{"compound": "Si-terminated HfSi(210) (lattice constants b < c < a) with adsorbed CH2N", "method": "r²SCAN+rVV10//rev-vdW-DF2", "remark": "the same calculation in rev-vdW-DF2 missed its lab check", "energy of formation from CH4(g), NH3(g) and H2(g) [eV]": 0.75}
{"compound": "Ga-Zn-O in the amorphous phase (Ga:Zn at. ratio 1:5)", "system": "Ga atom (bonded to 4 O; 3.85 Å from the defect) at an O vacancy (charge +2; the missing O was bonded to 1 Ga and 2 Zn; nearest metals Zn at 2.3 Å, Zn at 2.6 Å, Zn at 2.7 Å, Zn at 2.7 Å and Ga at 3.1 Å)", "method": "DFT-r2SCAN", "remark": "not checked against measurements; a learned potential made the glass; includes a lasting rearrangement of the glass; without the cell's charged background, about 0.2 eV higher per unit of positive charge; with the core hole its sign may differ", "initial-state Ga 1s core-level shift (CLS) from the mean Ga binding energy in the defect-free film [eV]": -0.46, "initial-state chemical shift of the Ga 1s XPS binding energy from the same atom's defect-free value [eV]": -0.03}
{"compound": "OH-terminated amorphous SiO2 (4.1 OH nm⁻²)", "system": "reaction O-H* + MoO2Cl2 → O-MoO2Cl* + HCl at a full inhibitor layer of ethanol (bound by EtOH + OH* → C2H5O* + H2O; 3.4 per nm²), less one molecule per cell,, A = 1.45 nm², P = 10 Pa", "method": "transition-state theory on ωB97M-V//r²SCAN+rVV10", "remark": "not checked against measurements; one patch of a glass that a learned potential made; the slab has a lower form; with estimated vibrations", "log10 of the net turnover frequency in s⁻¹ at 250 °C, neglecting competing reactions": -0.2, "log10 of the net turnover frequency in s⁻¹ at 400 °C, neglecting competing reactions": -0.2, "log10 of the net turnover frequency in s⁻¹ at 550 °C, neglecting competing reactions": -0.2}
{"compound": "an SnS-type monolayer of SnSe", "system": "at +2% strain along the zigzag axis with the other axis held, relaxed from a polar start", "method": "PBEsol with spin-orbit coupling", "remark": "not checked against measurements; the polar form is unstable; another form is lower than the polar one", "E_VBM relative to the top-surface vacuum level, at k = Γ + 0.84(Y − Γ) [eV]": -4.226, "conduction band minimum relative to the vacuum above (at 0.84 of the way from Γ to X) [eV]": -3.686}
{"compound": "AuCu3-type LaPd3", "method": "r²SCAN + Boltzmann transport with electron-phonon scattering", "remark": "this method missed its lab check", "electron-phonon resistivity ρe-ph at T = 295 K [μΩ-cm]": 7.71, "EMFP at 295 K (ρλ product / phonon-limited resistivity) [nm]": 24.5}
{"compound": "MoOCl3* + Si* -> MoOCl2* + SiCl* on Mo (110)", "method": "optB88-vdW//rev-vdW-DF2", "remark": "this method puts whole depositions too far uphill", "ΔE_rxn (species adsorbed separately) [eV]": 0.45}
{"compound": "near-interface oxygen vacancy in a-HfO2/a-In2O3", "system": "6.5 Å into the amorphous In2O3 from interface 1, total charge +1, reaction: H in the O vacancy → the vacancy + H on a nearby anion", "method": "HSE06 + transition-state theory with a kT/h prefactor", "remark": "one path at one site in one model; not checked against measurements", "order of magnitude, log10(k/s⁻¹), of the forward rate with zero-point vibrational energy correction at 125 °C": -9.5, "order of magnitude, log10(k/s⁻¹), of the forward rate with zero-point vibrational energy correction at 400 °C": -0.1, "log10(k_reverse [s⁻¹]) at 125 °C, incl. ZPE": -3.0, "log10(k_reverse [s⁻¹]) at 400 °C, incl. ZPE": 3.8}
{"compound": "a-InGaZnO (In:Ga:Zn = 2:3:1)", "system": "Zn atom (bonded to 4 O; to 5 O without the defect; 2.54 Å from the defect) at interstitial H (charge -1; as a hydroxyl; nearest metals Zn at 2.5 Å, Ga at 2.6 Å, In at 2.8 Å, In at 2.9 Å and In at 3.0 Å)", "method": "DFT-r2SCAN", "remark": "such values missed their lab check; a learned potential made the glass; metals trap two of the electrons, and in HSE06 such forms are almost never as stable as charge +1; includes a lasting rearrangement of the glass; the sign means little, as η is near 1", "C_Q(⁶⁷Zn) [MHz]": 22.2, "quadrupole asymmetry parameter η": 0.96}
{"compound": "gaseous VCl2(OEt)", "system": "name: dichloro(ethoxo)vanadium", "method": "ωB97M-V//ωB97X-D3(BJ)", "remark": "not checked against measurements", "adiabatic electron affinity Eea [eV]": 2.14}
{"compound": "free-standing (111) slab of polar orthorhombic (Pca21) Hf0.5Zr0.5O2 with 5 cation layers", "system": "polar axis along c, alternating Hf and Zr planes, 2 H2O adsorbed per 45 Å² surface cell on each side", "method": "r²SCAN+rVV10", "remark": "not checked against measurements", "average metal–oxygen bond distance for O bonded to 3 cations at the positively poled surface [Å]": 2.12, "mean Bader charge qB of μ_3-O at the surface on the positive side of the polarization [e]": -1.32, "average metal–oxygen bond distance for O bonded to 4 cations at the positively poled surface [Å]": 2.19, "mean Bader charge qB of μ_4-O at the surface on the positive side of the polarization [e]": -1.35, "⟨d(M–OH)⟩ for OH bound to 1 cation on the P+ face [Å]": 2.06, "mean Bader charge on OH bonded to 1 cation at the positive polar face [e]": -0.66}
{"compound": "a-InGaZnO (In:Ga:Zn = 3:2:1)", "system": "Ga atom (neighbours O at 1.87, 1.91, 1.93 and 2.31 Å; H at 1.56 Å; nearest metal Ga at 2.97 Å; 1.56 Å from the defect) at interstitial H (charge -1; as H on metal; nearest metals Ga at 1.6 Å, In at 2.5 Å, In at 2.7 Å, Ga at 3.2 Å and Ga at 3.3 Å)", "method": "LAK on r²SCAN geometries", "remark": "such values missed their lab check; a learned potential made the glass; usually not the lowest form at this charge; includes a lasting rearrangement of the glass", "gallium-71 quadrupolar coupling C_Q [MHz]": -20.7, "quadrupole asymmetry parameter η": 0.84}
{"compound": "amorphous phase of InGaZnO4 (270 K/ps quench)", "system": "O atom (bonded to 2 In and 1 Ga; to 3 In and 1 Ga without the defect; 3.57 Å from the defect) at an O vacancy (charge 0; the missing O was bonded to 1 In, 1 Ga and 1 Zn; nearest metals Zn at 1.3 Å, Ga at 2.0 Å, In at 2.4 Å, Ga at 3.2 Å and Ga at 3.5 Å)", "method": "LAK on r²SCAN geometries", "remark": "such values missed their lab check; a learned potential made the glass", "¹⁷O quadrupolar coupling constant C_Q [MHz]": 4.41}
{"compound": "a Ga dangling bond (backed by three N) near the interface of Si3N4 on the polar faces of Al0.25Ga0.75N", "system": "0.6 Å into the Al0.25Ga0.75N from interface 1, the metal face, (0001), of Al0.25Ga0.75N against Si3N4, total charge 0, reaction: Ga-H + HF → Ga-F + H2", "method": "DFT-r2SCAN", "remark": "one path at one site in one model; the bonds that change differ from those named; the start was held apart, and is no minimum; a doubtful saddle; no saddle lies above both ends; only H's modes are counted; not checked against measurements", "zero-point energy of the transition state minus that of the reactant state, with hydrogen [eV]": 0.000, "zero-point vibrational energy (ZPVE) correction to the forward barrier height, deuterium case [eV]": 0.000, "ΔZPE‡_rev (H) [eV]": 0.013, "ZPE(transition state) − ZPE(final state) for deuterium [eV]": 0.009, "zero-point vibrational energy (ZPVE) correction to the energy of reaction, with H [eV]": -0.013, "ZPE correction to the reaction energy (D) [eV]": -0.009}
{"compound": "fluorinated bixbyite In2O3(111), with 3.4 F per nm²", "system": "ligand transfer F* + Al(CH3)3 → CH3* + AlF(CH3)2, which hands CH3 to a top In atom (originally bonded to 3 O and 3 F), 1.78 nm² cell", "method": "rev-vdW-DF2//r²SCAN+rVV10", "remark": "not checked against measurements", "initial-state adsorption energy E_ads (negative values indicate binding) [eV]": -1.34, "net reaction energy including product desorption, relative to the separated reactants [eV]": -0.21, "reaction energy before product desorption, relative to the separated reactants [eV]": -2.28, "desorption energy of the product molecule [eV]": 2.07}
{"compound": "OH-terminated amorphous Ta2O5 (4.7 OH nm⁻²)", "system": "bis(cyclopentadienyl)dimethylhafnium adsorbed, slab cell with a surface area of 1.27 nm²", "method": "rev-vdW-DF2//r²SCAN+rVV10", "remark": "not checked against measurements; one patch of a glass that a learned potential made; the slab has a lower form", "molecular ΔE_ads (negative for binding) [eV]": -1.15}
{"compound": "H_i in a-In-W-O (In:W = 14:1)", "system": "156-atom supercell, sample 1, EF at the CBM, referenced to ½H2", "method": "DFT-HSE06", "remark": "a learned potential made the glass; not checked against measurements; includes a lasting rearrangement of the glass", "ΔEf of OH adjacent to two trapped electrons at its lowest-energy site (q = -1) [eV]": 0.46}
{"compound": "Ni diffusion along the Σ5 (001) twist grain boundary in fcc Cu", "method": "DFT-r2SCAN", "remark": "this method missed its lab check", "migration barrier of the Ni_Cu–V_Cu complex in the [310] direction [eV]": 0.49, "migration barrier of the Ni_Cu–V_Cu complex in the [-130] direction [eV]": 0.50}
{"compound": "hexagonal WS2 (2H, P63/mmc) with 12.5% V occupancy of the W site (2.3×10²¹ V atoms/cm³)", "system": "layered bulk crystal, periodic neutral dopants, pristine r2SCAN+rVV10 cell, no SOC", "method": "r²SCAN on r²SCAN+rVV10 geometries", "remark": "the same calculation in HSE06 missed its lab check", "hole optical mass from rigid-band filling of the pure host to the same carrier concentration [m_0]": 0.852, "unscreened intraband plasma energy ħω_p of the dopant-free host with the Fermi level rigidly shifted to the same hole density [eV]": 1.93}
{"compound": "AB-type thermal ALD process for TaSi2 (A = Ta((CH3)3CN)(N(CH3)2)3, B = SiH2Cl2) on TaSi2(10-12) with Si termination", "system": "doses: 10 Pa for 2 s then 100 Pa for 10 s, with 5 s purges", "method": "a mean-field microkinetic model on r²SCAN+rVV10//rev-vdW-DF2 (worse than guessing on published processes)", "remark": "this model missed its lab check; growth from the precursor alone may be false; the model has no sink for the precursor's carbon, so any that stays limits growth; some by-products' volatility is assumed; saturation is unsure, as dense layers rebuild the surface; no growth of TaSi2, with solid Si3N4 favoured; that may be false, as this functional puts deposition too far uphill; not yet steady", "net areal density of Si atoms added per cycle at 200 °C [atoms/nm²]": 0.0081, "net areal density of Ta atoms added per cycle at 200 °C [atoms/nm²]": 0.00, "net areal density of Si atoms added per cycle at 300 °C [atoms/nm²]": 0.0061, "net areal density of Ta atoms added per cycle at 300 °C [atoms/nm²]": 0.00}
{"compound": "gas-phase reaction Lu(OEt)3 → LuH(OEt)2 + MeCHO", "method": "PBE0-D3(BJ)", "magnitude of the imaginary vibrational frequency at the first-order saddle point [cm-1]": 205, "internuclear distance of the partially broken C-H bond in the activated complex [Å]": 2.712, "internuclear distance of the partially broken Lu-O bond in the activated complex [Å]": 2.276, "r‡(Lu···H), forming [Å]": 1.994}
{"compound": "sinoite (Si2N2O)", "system": "interstitial arsenic diffusion, path: the lowest for long-range travel along one line, charge -1", "method": "DD-r²SCAN", "remark": "a rival form or path lies close; not checked against measurements", "lowest principal value of the elastic dipole difference, saddle point minus orientation-averaged ground state (positive = expansive) [eV]": 0.2, "intermediate principal component of the activation elastic dipole, saddle point minus orientation-averaged ground state (positive if it expands the crystal) [eV]": 6.7, "highest principal value of the activation elastic dipole tensor (saddle point minus orientation-averaged ground state, positive for expansion) [eV]": 20.8}
{"compound": "beta-Si3N4", "system": "platinum atom occupying a silicon lattice site (Pt_Si), charge +1, spin 1/2, about Cs symmetry, nucleus: Si with 4 N at 1.72 to 1.73 Å, 3.15 Å from the atom with the most spin, mean of 2 alike", "method": "DFT-HSE06", "remark": "the isotropic part lacks core polarization", "²⁹Si A-tensor principal component of least magnitude [MHz]": -11.0, "²⁹Si principal hyperfine coupling constant (intermediate in magnitude) [MHz]": -11.3, "largest-magnitude principal value of the ²⁹Si hyperfine tensor [MHz]": -16.0}
{"compound": "AlN (wurtzite), Mg content 12.5% and Zr content 12.5% of cation sites", "system": "fully relaxed, single Al36Mg6Zr6N48 SQS", "method": "r²SCAN+rVV10", "effective number of nearest neighbors of Al": 3.9, "mean bond length at Al sites [Å]": 1.899, "effective number of nearest neighbors of Zr": 4.0, "mean bond length at Zr sites [Å]": 2.060, "effective number of nearest neighbors of Mg": 3.9, "mean bond length at Mg sites [Å]": 2.058}
{"compound": "H atom transfer from adsorbed CH3NH2 to the Si-terminated Mo3Si(110) surface, leaving CH3NH*", "method": "RPBE//rev-vdW-DF2", "reaction barrier measured from the adsorbed reactant [eV]": 1.41, "apparent activation energy relative to the gas-phase reactant [eV]": 0.79}